First-principles data

formula & symmetry & case & functional & remark & result \\
\hline
C14 ScMn$_{2}$ & - & (10$\bar{1}$0) slab, film 12.6 angstroms in thickness & r2SCAN & doubtful: it includes the strain energy of another functional's geometry & surface energy 2.05 J/m² \\
FePdNi & Imm2, #44 & - & MACE-MPA-0 (machine-learned potential) & - & volume 13.0 Å³ per atom \\